DFT results

ordered Ga₀.₂₅Al₀.₇₅P [P4̄3m, #215], Nᵢ, ordered phase of the alloy
functional: r2SCAN meta-GGA
remark: this charge state isn't settled
distance between N and its nearest neighbor P in the +1 charge state: 1.61 angstrom